First-principles data

Q: What does DFT-r2SCAN give for a Ga atom (bonded to 4 O; 3.06 Å from the defect) at interstitial H (charge -1; as a hydroxyl; nearest metals Zn at 2.5 Å, Ga at 2.7 Å, Ga at 2.8 Å, Zn at 2.8 Å and In at 2.9 Å) in amorphous InGaZnO4 generated with a cooling rate of 3 K/ps (remark: not checked against measurements; a learned potential made the glass; metals trap two of the electrons, and in HSE06 such forms are almost never as stable as charge +1; without the cell's charged background, about 0.2 eV higher per unit of positive charge; with the core hole its sign may differ)?
A: The ΔEB(Ga 1s, initial state) with respect to the pristine-film Ga average is -0.46 eV and the ΔEB(Ga 1s, initial state) with respect to the same site in the defect-free cell is -0.02 eV.